DFT results

OH-terminated α-cristobalite SiO$_{2}$(101), 4.9 single SiOH/nm², reaction O-Co(C5H5)* + NH3 → O-Co(NH2)* + CpH (co-reactant's ligand exchange; following O-H* + CoCp2 → O-Co(C5H5)* + CpH; the grafted Co is bonded to one O and one OH of the surface), 1.63 nm² cell
functional: HSE06-D3(BJ)//r2SCAN+rVV10
remark: r2SCAN+rVV10 missed its lab check on barriers; a spin crossing wasn't calculated; its electronic state is in doubt; the reference surface isn't in its lowest form
E$_{TS}$ − E(separated reactants): 0.69 eV

amorphous GeO2, reaction Ge-O + HBr → Ge-Br + H-O of one molecule with one Ge-O bond, at one 1.76 Å bond picked as typical, with the attacked Ge bonded to 4 O, and the leaving O to 2 Ge at an angle of 116° to the bond
functional: PBE0-D3(BJ) on r2SCAN+rVV10 geometries
remark: barely checked against measurements; a learned potential made the glass; probably about 0.2 eV too low, to judge by coupled cluster on molecules; the highest of 2 saddles; the attacked bond doesn't fully break
ΔE‡ (relative to the separated gas molecule and glass): 0.63 eV
activation energy relative to the molecule's lowest-energy state next to the bond: 0.64 eV